Ba₂CN₂Cl₂ (C2/m, no. 12) | HSE06 | theoretical min. direct gap 5.38 eV | theoretical energy gap including spin-orbit interaction 5.19 eV
BaRh(BO3)2 (R-3) | HSE06 | theoretical min. direct gap 1.74 eV
SnCoTiLi (F4̄3m, no. 216) | HSE06 | theoretical min. direct gap 2.00 eV | theoretical energy gap including spin-orbit interaction 1.51 eV | theoretical smallest same-k valence-to-conduction gap with SOC 1.96 eV
monoclinic lanthanum oxyorthosilicate | HSE06 | theoretical min. direct gap 6.16 eV | theoretical energy gap including spin-orbit interaction 6.08 eV [expt.: optical gap = 4.94 eV (undoped, indirect Tauc plot, diffuse reflectance)]
C₁₂H₁₉BO₄ (P1̄, no. 2) | HSE06 | theoretical min. direct gap 4.48 eV | theoretical energy gap including spin-orbit interaction 4.48 eV
KTiCO₇P (P2₁, no. 4) | HSE06 | theoretical min. direct gap 4.70 eV | theoretical energy gap including spin-orbit interaction 4.65 eV
copper antimony disulfide (CuSbS₂) (Pnma, no. 62) | HSE06 | theoretical min. direct gap 1.52 eV | theoretical energy gap including spin-orbit interaction 1.44 eV | theoretical smallest same-k valence-to-conduction gap with SOC 1.45 eV [expt.: smallest direct gap = 1.6 eV (300 K, optical absorption), band gap = 1.5 eV (approximate)]
VMnAgCl₆ (P3̄1c, no. 163) | HSE06 | theoretical min. direct gap 2.17 eV